Simulation summary

triclinic CuAs2O6 (P-1, No. 2) (-2.4% uniaxial strain along [010]) was studied in r²SCAN+D3(BJ), where its maximum spin magnetic moment on a single atom equals 0.640 μB, its strain energy E_s equals 3.738 meV/atom and its uniaxial tensile stress (negative in compression) equals -3.510 GPa.